Sr$_{2}$BiBr (space group No. 166) | r2SCAN+rVV10 | EFG V$_{zz}$ (Sr) 3.82 ×10²¹ V/m² | EFG asymmetry parameter η at the Sr site 0.00 | abs(C$_{Q}$) for Sr 28.2 MHz | highest Sr NQR frequency 4.70 MHz | EFG V$_{zz}$ (Bi) 17.9 ×10²¹ V/m² | EFG asymmetry parameter η at the Bi site 0.00